DFT results

GaVO4 (P2/c) by RS-DDH => computed band gap 2.68 eV